- tetragonal IrMnNdSi2 in No. 119: r²SCAN E_f -0.93 eV per atom
- Mg17Al11Pb in Cm: r²SCAN E_f 0.00 eV per atom
- orthorhombic Mg2Pt5Si3 in No. 36: r²SCAN+rVV10 E_f -0.75 eV per atom
- orthorhombic AgNbRb2S4 in No. 70: r²SCAN E_f -1.21 eV per atom
- Bi2NiMnO6 in P21/c: r²SCAN+U E_f -1.50 eV per atom
- Li2AuGe in F-43m: r²SCAN E_f -0.50 eV per atom
- monoclinic Hg8O16SnZn7 in No. 12: r²SCANh E_f -0.97 eV per atom
- Ni2TaGa in Fm-3m: r²SCAN E_f -0.36 eV per atom